- single Ta atom adsorbed on the Ir(111) surface at a biaxial tensile strain of 3%: r2SCAN+rVV10 (remark: the program warned about an electronic state) energy of the hcp hollow relative to the fcc hollow -0.343 eV